| Crystal | Symmetry | Case | Functional | Remark | Result |
|---|---|---|---|---|---|
| Sc3PdO (scandium palladium oxide) | No. 63 | - | GGA-PBEsol | - | D(E) averaged from about 0.2 eV below to about 0.2 eV above EF 0.833 states/eV per atom; polycrystalline shear modulus in the Voigt-Reuss-Hill approximation 50.46 GPa; Young's modulus E in the Hill approximation 132.7 GPa; Poisson's ratio νH in the Hill approximation 0.315; longitudinal wave velocity of the polycrystalline aggregate 5.923 km s⁻¹; transverse wave speed cT in a polycrystalline solid 3.080 km s⁻¹ |
| Fe4Co3PtNi2 intermetallic | No. 99 | (110) surface plane, 4.0 Å thick layer | HSE | - | workfunction 4.70 eV |
| Sb2AsS2 | No. 12 | Ga_{Sb} defect (3-fold site), substitution level 1/12 | rVV10 | - | energy of substitution 0.13 eV |
| ordered Ba1.5Sr2.5CaZn | No. 44 | - | r²SCAN | - | cell volume per atom 46.8 Å3/atom |
| Ru5Pt7 intermetallic | No. 8 | Au_{Pt} defect (site 1 of 7), substitution level 1/21 | r²SCAN | - | lattice parameter a 11.68 Å; b-axis lattice constant 3.847 Å; c-axis lattice parameter 8.709 Å; ⟨dNN⟩ (dopant site, 12-fold coordination) 2.793 Å; ΔV_atom/V_atom 0.407 % |
| Y3FeAg intermetallic | - | slab cut parallel to the (010) plane, thickness: approx. 8 Å, indexing: ordered cell | HSE | - | D(E) averaged from about 0.2 eV below to about 0.2 eV above EF 0.735 states/eV per atom |
| ReO3-type WO3 | - | Cu_{W} defect, 12.5% Cu-doped | r²SCAN | - | M_tot per cell 5 μ_B; max. atomic spin moment ms 1.152 μ_B |
| RhTeS2(11-20) | No. 166 | 7.1 Å thick layer | GAM | - | D(E) averaged from about 0.2 eV below to about 0.2 eV above EF 0.340 states/eV per atom |
| Mg3SiO | No. 74 | - | revTPSS | - | D(E) averaged from about 0.4 eV below to about 0.4 eV above EF 0.098 states/eV per atom |
| Nb2VSi2 (niobium vanadium silicide) | No. 127 | (100) surface plane, 13.0 Å thick layer | HISS | - | theoretical band gap 0.00 eV |
| Ag2HgGeS3Te(010) | No. 8 | 8.0 Å thick layer | HISS | - | theoretical lowest direct bandgap 2.578 eV |
| LaNiCu2 intermetallic | No. 2 | (110) surface plane, 12.1 Å thick layer | HSEsol | doubtful: it includes the strain energy of another functional's geometry | surface energy per unit area 1.18 J/m² |